Computed values

- orthorhombic La4Bi2S9 (lanthanum bismuth sulfide) (space group Pnma, #62): r²SCAN+rVV10 net magnetic moment 0.0 μB per atom
- Ni2In-type barium hydride: HSE06+D3 net magnetic moment 0.0 μB per atom
- tetragonal Li2BeCl4 (lithium beryllium chloride) (space group I-42m, #121): r²SCAN net magnetic moment 0.0 μB per atom
- rhombohedral antimony triiodide (SbI3) (space group R-3, #148): HSE06+D3 net magnetic moment 0.0 μB per atom
- orthorhombic ThIr2PtB2 (thorium iridium platinum boride) (space group Cmmm, #65): r²SCAN+rVV10 net magnetic moment 0.0 μB per atom
- monoclinic lithium indium chloride: r²SCAN+rVV10 net magnetic moment 0.0 μB per atom
- rhombohedral SrAg4Sb2 (strontium silver antimonide) (space group R-3m, #166): r²SCAN+rVV10 net magnetic moment 0.0 μB per atom
- monoclinic Hg2RhSeF5 (space group Cm, #8): r²SCAN+D4 net magnetic moment 0.0 μB per atom